crystal, symmetry, system, functional, remark, result
aqueous ligand exchange [Co(H2O)6]²⁺ + I⁻ → [CoI(H2O)5]⁺ + H2O, -, -, LC-ωPBE-D3(BJ)/SMD//B3LYP-D4 with no outer waters, the same calculation in ωB97M-V/SMD missed its lab check; the method's mean absolute error on like measurements is 8.8 log units, log stability constant (log₁₀ K) at 25 °C 4.1
"change from [TiCl3(OH)(H2O)2] (distorted octahedron, spin multiplicity 1) to [TiCl3(OH)(H2O)] (trigonal bipyramid, spin multiplicity 1) in aqueous medium", -, balanced by liquid water, r2SCAN-D4/SMD//B3LYP-D4 with no outer waters, not checked against measurements, standard Gibbs energy change at 25 °C 20.8 kJ mol⁻¹
H3O⁺-mediated Si–N hydrolysis in the SiN_x cluster model Si(NH2)F2-N(SiH3)2 in aqueous acid, -, "3 further explicit waters, etchant at 1 mol/L, associative path", PBE0-D3(BJ)/SMD//B3LYP-D4, "this method missed its lab check; in ωB97M-V/SMD it lies below a neighboring minimum, so is no barrier from that side", Gibbs free energy of the second transition state (H transfer) relative to the separated reactants at 25 °C -5.2 kJ mol⁻¹
gas-phase dissociative electron attachment e⁻ + Al(dmae) → Al + dmae⁻, -, dmae: 2-dimethylaminoethoxo, ωB97M-V//ωB97X-D3(BJ), not checked against measurements, thermodynamic threshold energy at 0 K 3.59 eV
(111) slab in vacuum with 5 cation layers cleaved from bulk cubic ZrO2 (space group P-43m), -, "at -3% biaxial strain, bare, held to its symmetry", r2SCAN+rVV10, not checked against measurements, "E_bulk(parent crystal, same strain) − E_bulk(monoclinic P21/c, unstrained) 138.9 meV per cation"
a-SiO2 slab with 4.1 surface OH per nm², -, "reaction O-H* + Ru(EtCp)2 → O-Ru(EtCp)* + EtCpH (Ru(EtCp)2 = bis(ethylcyclopentadienyl)ruthenium) at a full inhibitor layer of hexamethyldisilazane (bound by SiMe3(NHSiMe3) + H* → SiC3H9* + SiC3H11N; 2.8 per nm²), less one molecule per cell,, 1.45 nm² cell", r2SCAN+rVV10, one patch of a glass that a learned potential made; the slab has a lower form, net Bader charge of the reacting O atom at the TS -1.44 e; net Bader charge of the reacting H atom at the TS 0.43 e; net Bader charge of the reacting Ru atom at the TS 0.81 e; net Bader charge of the reacting C atom at the TS -0.18 e
otherwise Cl-covered Si(001)-2×1, -, "reaction C2H4(g) → C2H4* (addition to dangling bonds; one C atom bonds to each site) at the two atoms of one dimer (bare Ge and bare Ge), 2.36 nm² cell", RPBE//r2SCAN+rVV10, r2SCAN+rVV10 missed its lab check on barriers, barrier height referenced to the adsorbed state 0.20 eV; ETS relative to separated reactants 0.00 eV; reverse reaction barrier 0.86 eV
substitutional chlorine impurity (Cl_O) in an amorphous oxide of In and Ga in the atomic ratio 2:1, -, "charge +1, as a chloride ion, with Cl bonded to Ga at 2.25 Å, Ga at 2.30 Å", r2SCAN, a learned potential made the glass, highest harmonic vibrational frequency of the defect atoms (host fixed) 314 1/cm; Bader charge of that Cl -0.61 e
a-Si3N4 surface bearing 4.3 NH2 groups and 4.3 NH groups per nm², -, "reaction N-H* + HfCl4 → N-HfCl3* + HCl at a full inhibitor layer of benzoic acid (bound by PhCOOH + NH2* → C7H5O2* + NH3; 4.3 per nm²), less one molecule per cell,, 1.16 nm² cell, gas at 10 Pa", transition-state theory on rev-vdW-DF2//r2SCAN+rVV10, not checked against measurements; its edge-sharing tetrahedra may be unusually reactive; one patch of a glass that a learned potential made; the slab has a lower form; with estimated vibrations, "activation energy of the reaction from the adsorbed state, from the local Arrhenius slope at 250 °C 1.64 eV; log k (base 10, k in s⁻¹) for the surface reaction from the adsorbed state at 250 °C -5.0; log10 of the back-reaction rate constant in s⁻¹ at 250 °C 11.0; log10 of the reaction probability per surface collision at 250 °C -17.7"
amorphous In-Ga-Zn oxide (In:Ga:Zn = 2:1:3), -, "O atom (bonded to 1 In and 2 Zn; 3.02 Å from the defect) at interstitial H (charge -1; as H on metal; nearest metals Zn at 1.7 Å, In at 2.0 Å, Zn at 3.0 Å, In at 3.0 Å and Zn at 3.5 Å)", r2SCAN, such values missed their lab check; a learned potential made the glass; usually not the lowest form at this charge, ¹⁷O quadrupole coupling C_Q (eQV_zz/h) 3.54 MHz; EFG asymmetry parameter η 0.29
Ni, Fm-3m, "interstitial O (O_i), ferromagnetic, most stable site, O next to 6 Ni, O taken from H2O with release of H2", RPBE, this method missed its lab check on heats of solution, energy of solution ΔE_sol (ZPE not included) 3.23 eV; dissolution energy including zero-point vibrational energy 3.01 eV
cubic SrTiO3, Pm-3m, Si substitutional on Sr (Si_Sr), r2SCAN, the perfect host is probably unstable at 0 K, QTAIM charge of the Si atom with the defect in the +2 charge state 3.26 e; QTAIM charge of the Si atom with the defect in the 0 charge state 1.76 e
clean Si(001)-(2×1) surface with one Sb substituted just below the reaction site, -, "reaction SiH4(g) → SiH3* + H* (dissociative adsorption) at the two atoms of one dimer (bare Si and bare Si), 2.36 nm² cell", transition-state theory on RPBE//r2SCAN+rVV10, r2SCAN+rVV10 missed its lab check on barriers; a barrierless path may exist; its electronic state is in doubt, log10 of the rate in s⁻¹ per unoccupied site for gas-phase reactant at 1 Torr crossing the barrier at 400 °C -0.9; log10 of the rate in s⁻¹ per unoccupied site for gas-phase reactant at 1 Torr crossing the barrier at 600 °C 0.0; log10 of the rate in s⁻¹ per unoccupied site for gas-phase reactant at 1 Torr crossing the barrier at 800 °C 0.6; log10 of the rate in s⁻¹ per unoccupied site for gas-phase reactant at 1 Torr crossing the barrier at 1000 °C 1.1
fully strained (unrelaxed in-plane) epitaxial Ag layer on Al(111), -, -, PBEsol, the same calculation in r2SCAN+rVV10 missed its lab check on wetting, "incremental formation energy per atom of layer 1 vs. unstrained bulk metal (negative values indicate wetting) -0.09 eV; ΔEf (ML 2) per atom vs. unstrained bulk metal 0.00 eV; ΔEf (ML 3) per atom vs. unstrained bulk metal 0.02 eV; excess surface energy of the monolayer-covered substrate over the bare substrate, bulk-metal reference -0.20 J/m²; Eb per atom at 1 ML vs. free atoms (positive = bound) 3.17 eV; energy per atom to bury the first monolayer beneath the top substrate layer -0.03 eV"
bixbyite In2O3, Ia-3, "Ni substitutional on In (Ni_In), on the In site with 6 O neighbours at a mean 2.18 Å, net spin 1 μB at charge 0 and 2 μB at charge -1", DD-r2SCAN + one-dimensional multiphonon theory with HSE06 coupling, "the host also self-traps holes; from an extrapolated curve; near or past the s-wave limit, so it only shows fast capture; such values missed their lab check badly, and real capture can be far faster", direct MPE hole capture cross section at room temperature (initial charge -1) 1.2e-15 cm²
InGaZnO4, P2/m, "Si-vacancy pair (Si_Ga–V_Zn), Ga and Zn ordered in rows, charge 0, spin 1/2, about C1 symmetry, nucleus: O with 1 Ga at 1.89 Å and 1 Zn at 1.99 Å, with the most spin", HSE06, this charge is never the stable one, ¹⁷O A-tensor eigenvalue of smallest magnitude 79.3 MHz; principal component of A(¹⁷O) with the second-largest magnitude 80.5 MHz; ¹⁷O A-tensor eigenvalue of largest magnitude -302 MHz; core-polarisation term of the isotropic ¹⁷O HFCC 109 MHz
the gas-phase dissociative ionization e⁻ + RuO2(OH) → RuO(OH)⁺ + O + 2 e⁻, -, -, ωB97M-V//ωB97X-D3(BJ), "not checked against measurements; unsure, as CCSD(T) disagrees", thermodynamic threshold energy at 0 K 12.75 eV
4-formula-unit perovskite SrTiO3 cell containing 1 Mg and 2 Nb in place of Ti atoms, -, "lowest arrangement found, stress-free, space group P1", r2SCAN+rVV10, not checked against measurements, average Mg bond length 2.044 Å; shortest bond distance involving magnesium 2.030 Å; ECN of Mg 6; maximum displacement of magnesium atoms from their ideal sites 0.02 Å; maximum displacement of oxygen atoms from their ideal sites 0.28 Å
amorphous In-Ga-Zn-O (In:Ga:Zn = 4:2:3), -, "H atom (of a hydroxyl; nearest O at 0.999 and 1.67 Å; its O has Ga at 1.87 Å (which has 4 O), Zn at 1.96 Å (4 O)) at interstitial H (charge -1; as a hydroxyl; nearest metals Ga at 2.4 Å, Zn at 2.6 Å, Zn at 2.8 Å, In at 2.9 Å and Ga at 3.0 Å)", LAK on r2SCAN geometries, "such values missed their lab check, which had only other elements; a learned potential made the glass; metals trap two of the electrons, and in HSE06 such forms are almost never as stable as charge +1", ²H NMR quadrupolar coupling parameter C_Q 0.193 MHz; EFG asymmetry parameter η 0.10
CoCl2(10-14), -, "reaction Co* + 2 Cl* + CH3CN(g) → Co vacancy + CoCl2(CH3CN)(g) at a top Co atom (originally bonded to 5 Cl), 1.49 nm² cell", r2SCAN+rVV10, not checked against measurements, overall reaction energy per atom removed 1.83 eV
unsupported 5-cation-layer (111) slab cleaved from ferroelectric o-Hf0.5Zr0.5O2 (Pca21), -, "polar axis c, Hf and Zr in alternate planes, with 2 × (F⁻ added on the positive face and O replaced by F on the negative face) per 45 Å² cell", r2SCAN+rVV10, not checked against measurements; it may have no barrier to the lower form; only metastable, avg. bond length (cation layer no. 1 from the +P surface) 2.110 Å; avg. bond length (cation layer no. 2 from the +P surface) 2.152 Å; avg. bond length (cation layer no. 3 from the +P surface) 2.156 Å; avg. bond length (cation layer no. 4 from the +P surface) 2.137 Å; avg. bond length (cation layer no. 5 from the +P surface) 2.103 Å
interstitial vanadium inside the layer in free-standing monolayer 2H-MoS2, -, -, rev-vdW-DF2, the same atoms are lower as another defect; not checked against measurements, binding energy of the free neutral atom to the sheet (positive if bound) 2.04 eV
an adlayer of atomic O on Si-terminated hexagonal MoSi2(10-11), -, 1.07 nm² cell, rev-vdW-DF2, -, work function Φ at 0.9 nm⁻² 5.17 eV; mean atoms-in-molecules (Bader) net charge per adsorbate at 0.9 per square nanometre -1.61 e
bare copper(100), -, "reaction Hf(NEtMe)4 → C12H31HfN4* + H* (by C-H scission; Hf(NEtMe)4 = tetrakis(ethylmethylamido)hafnium), 1.01 nm² cell", rev-vdW-DF2//r2SCAN+rVV10, not checked against measurements, reaction energy to the adsorbed products relative to the separated reactants (annealed surface) -1.19 eV
N on O's site in amorphous In-Zn oxide (In:Zn = 1:2), -, "at an O site originally bonded to Zn at 1.95 Å, Zn at 2.03 Å, In at 2.12 Å, In at 2.51 Å, Fermi level at the conduction band minimum, against ½N2 and ½O2", HISS, "a learned potential made the glass; not checked against measurements, and a related check on crystals missed; one site in one model; includes a lasting rearrangement of the glass", ΔEf (charge +1) 6.00 eV
zb-Al0.75Sc0.25N:Lu with Lu on 2.08% of cation sites, -, "stress-free, one quasi-random Al35Sc12LuN48 cell", r2SCAN+rVV10, not checked against measurements, E − Ewz 106.4 meV per formula unit
the gas-phase ion-pair formation e⁻ + NiOI → NiI⁺ + O⁻ + e⁻, -, -, PBE0-D3(BJ)//ωB97X-D3(BJ), not checked against measurements; a ground state's spin is unsure, thermodynamic threshold energy at 0 K 10.28 eV
dissociative electron attachment to gas-phase ReOCl2 yielding Cl⁻ and ReOCl, -, -, CCSD(T)//ωB97X-D3(BJ), not checked against measurements; some of this molecule's thresholds have a large triples correction, thermodynamic threshold energy at 0 K 0.73 eV
4H-SiC, -, "carbon divacancy (V_C–V_C), 4H polytype, charge +2, on the C site with 4 Si at 1.89 Å and the C site with 4 Si at 1.88 to 1.90 Å", r2SCAN, such values missed their lab check, "average change in carbon 1s binding energy from its perfect-crystal value for 2 atoms 2.6 Å from the defect center (initial-state approximation) 1.08 eV; initial-state C 1s BE shift vs. pristine bulk (one atom at 2.7 Å from the defect center, lower-valued of 2 distinct environments there) 1.11 eV; initial-state C 1s core-level binding energy shift relative to the pristine crystal for an atom 2.7 Å from the defect center (higher value of 2 inequivalent site types at that distance) 1.19 eV; average change in carbon 1s binding energy from its perfect-crystal value for 2 atoms 3.4 Å from the defect center (initial-state approximation) 0.98 eV; carbon 1s initial-state chemical shift in binding energy, referenced to the perfect lattice and averaged over the 3 atoms in the lower-valued of 2 distinct sets lying 4.0 Å from the centre of the defect 0.99 eV; initial-state C 1s core-level binding energy shift relative to the pristine crystal for an atom 4.0 Å from the defect center (higher value of 2 inequivalent site types at that distance) 1.04 eV"
reaction Pd(PF3)3(g) + e⁻ → Pd(PF3)2(g) + PF3⁻(g), -, -, r2SCAN-D4//ωB97X-D3(BJ), not checked against measurements, thermodynamic threshold energy at 0 K 1.31 eV
surface step Al(CH3)3* + RhF6* → Al(CH3)3F* + RhF5* on the Al/Rh-terminated (110) face of RhAl, -, -, rev-vdW-DF2, this method puts whole depositions too far uphill, energy of reaction with all species adsorbed separately -3.38 eV
NbCl5* + SiI3* -> NbCl4* + SiClI3* on Si-terminated NbSi2 (10-12), -, -, r2SCAN+rVV10//rev-vdW-DF2, "the same calculation in rev-vdW-DF2 missed its lab check; a lower path, on which other bonds change too, may exist; further bonds break past the saddle", activation energy Ea (reference: reactants adsorbed separately) 1.15 eV